Calculated properties

| formula | space group | case | functional | result |
|---|---|---|---|---|
| chalcostibite CuSbS2 | Pnma | -1.5% uniaxial strain along [100] | DFT-r2SCAN | maximum distance from Cu to its first-shell neighbors 2.303 angstrom; ⟨ε_⊥⟩ 0.293 % |
| Pt2Cu2AsPS4 | Cm | at 12 GPa | DFT-r2SCAN | maximum distance from Cu to its first-shell neighbors 2.212 angstrom; volume change -7.657 % |